Computed values

| formula | case | method | remark | result |
|---|---|---|---|---|
| Hf at the Σ3 (111)[1-10] symmetric tilt grain boundary in bcc Mo | one solute atom per 0.69 nm² | RPBE | the same calculation in r2SCAN missed its lab check | impurity segregation energy from substitutional solution in bulk molybdenum, energetically most favourable site (negative if bound) -0.35 eV |
| Pd at the Mo/β-Si₃N₄ coincidence phase boundary, (110) plane of Mo against (0001) plane of β-Si₃N₄ | substituting on the most open Mo site, one solute atom per 1.05 nm², matched at 15:2 surface cells, rotated by 19.5°, Si3N4 strained by 3.6% and 1.5% | DFT-r2SCAN | not checked against measurements; an idealized interface, with no sites tried inside the Si3N4 | segregation energy relative to a substitutional site in bulk Mo (negative = favorable segregation) -1.03 eV |
| Sc segregant at the N-terminated Mo(110)/TiN(111) coincidence interface | substituting on the most open Mo site, one solute atom per 0.98 nm², matched at 14:13 surface cells, rotated by 0.8°, TiN strained by 0.2% and -2.7% | DFT-r2SCAN | not checked against measurements; an idealized interface, with no sites tried inside the TiN | segregation energy relative to a substitutional site in bulk Mo (negative = favorable segregation) -0.08 eV |
| Ni at the coincidence interface of Mo(110) with N-terminated wurtzite AlN(000-1) | one solute atom per 0.84 nm², matched at 6:5 surface cells, rotated by 19.5°, AlN strained by 1.4% and -0.6% | RPBE | not checked against measurements; an idealized interface, with no sites tried inside the AlN | impurity segregation energy from substitutional solution in bulk molybdenum, energetically most favourable site (negative if bound) -0.96 eV |